Computed values

We ran HSE06 hybrid DFT on orthorhombic LaGaO3 (space group Pnma, no. 62) (shear strain of +3% between the [001] and [010] directions) (remark: without LO-TO splitting) and found that its ω_max(Γ) is 710 cm^-1.